When an O atom (bonded to O, and to 2 Ga of the surface) of intact adsorbed O3 on clean GaAs(110) surface (coverage 0.74 × 10¹⁴ cm⁻²) is calculated with HSE06 ΔSCF on r²SCAN+rVV10 geometries (remark: not checked against measurements; at best metastable, as a reacted form is lower; a bond of the surface opens; less sure, as electrons probably drifted into a level that the hole pulls down), the core-level O 1s binding-energy shift (relative to O bonded to O in gaseous O3) is -4.93 eV.